First-principles data

Within G0W0@ωB97X-D3(BJ)//ωB97X-D3(BJ), gaseous BBr3(thf) (name: tribromo(tetrahydrofuran)boron) (remark: not checked against measurements) is found to have a binding energy of occupied level 24 counted down from the HOMO, degenerate levels counted once of 26.6 eV and a binding energy of occupied level 25 counted down from the HOMO, degenerate levels counted once of 34.2 eV.

Within G0W0@ωB97X-D3(BJ)//ωB97X-D3(BJ), gaseous BMe2(Me-amd) (name: (N,N'-dimethylacetamidinato)dimethylborane) (remark: not checked against measurements) is found to have a binding energy of occupied level 24 counted down from the HOMO, degenerate levels counted once of 30.1 eV.